WSiO4 (F-43m, #216) by PET-OMat-S (machine-learned potential) (remark: doubtful: the cell is unstable against strain in DFT) -> bulk modulus 104 GPa